First-principles data

Compound  System  Theory  Remark  Result
1T-HfS2  Y at the Hf position (Y_Hf), Δμi = 0 for all elements, relative to the elemental phases  HSE  a hybrid suits this metal reservoir poorly; not checked against measurements  formation energy with Fermi level in mid gap 0.02 eV; most stable charge with Fermi level in mid gap -1 e; formation energy with Fermi level at valence band top (charge -1) 0.93 eV
low-density non-crystalline InGaZnO4 (mass density 4.75 g/cm³)  In atom (with a share of the trapped electrons; neighbours O at 2.06, 2.13 and 2.22 Å; nearest metal Zn at 2.92 Å; 5.11 Å from the defect) at interstitial H (charge -1; as a hydroxyl; nearest metals Zn at 2.3 Å, In at 2.6 Å, In at 2.7 Å, In at 2.8 Å and Ga at 2.9 Å)  r2SCAN ΔSCF  not checked against measurements; a learned potential made the glass; metals trap two of the electrons, and in HSE06 such forms are almost never as stable as charge +1; includes a lasting rearrangement of the glass; without the cell's charged background, about 0.2 eV higher per unit of positive charge  core-level In 3d binding-energy shift (relative to its element's mean in the defect-free film) -0.49 eV